- CsRb3K2As2 (P3m1, No. 156): DFT (LDA) density of states N(E) averaged over approximately EF ± 0.2 eV 0.620 states/eV per atom
- PbSiGe2 (Pmm2, No. 25), in the SnSiGe2 lattice: DFT (LDA) density of states N(E) averaged over approximately EF ± 0.2 eV 0.059 states/eV per atom
- CoPdNi2 (R3m, No. 160), under biaxial strain of +1.2% in the (0001) plane: DFT-PBEsol density of states N(E) averaged over approximately EF ± 0.2 eV 1.270 states/eV per atom, average Fermi velocity 2.712 10⁵ m/s, DOS spin polarization near EF -71.08 %, maximum spin magnetic moment on a single atom 1.852 μ_B, E(ε) − E(0) 4.336 meV atom⁻¹, average in-plane normal stress (+ tensile, − compressive) 4.724 GPa
- PtPbAsO6 (P312, No. 149): DFT-PBEsol density of states N(E) averaged over approximately EF ± 0.2 eV 0.396 states/eV per atom, Hill shear modulus 53.55 GPa, VRH-averaged elastic modulus E 136.1 GPa, second-order elastic constant C11 255.1 GPa, second-order elastic constant C12 123.4 GPa, second-order elastic constant C13 56.37 GPa
- β-ZrSi (Cmcm, No. 63): hybrid DFT (HSE06) density of states N(E) averaged over approximately EF ± 0.2 eV 0.232 states/eV per atom, average Fermi velocity 5.753 10⁵ m/s
- Cd2AgZn (Pm, No. 6): BEEF-vdW density of states N(E) averaged over approximately EF ± 0.2 eV 0.299 states/eV per atom
- Ag3CuAu2Sn2 (Amm2, No. 38), in the Ag3CuNi2Sn2 lattice: DFT (r2SCAN) density of states N(E) averaged over approximately EF ± 0.2 eV 0.235 states/eV per atom
- Hf2RuAl3 (R-3m, No. 166): rev-vdW-DF2 density of states N(E) averaged over approximately EF ± 0.2 eV 0.803 states/eV per atom